Simulation summary

compound & case & method & remark & minimum adsorbate–surface Ir–Si distance [Å] & shortest Ir_ads–Ir_surf distance [Å] & Ir–F bond distance in the adsorbate [Å] \\
\hline
IrF* on Si-precovered Ir(111), 16.5 Si nm⁻² & A = 1.03 nm² & rev-vdW-DF2 & the surface itself rearranges; the layer rearranges into a lower form than its reference; the layer is metastable & 2.27 & 3.07 & 1.92 \\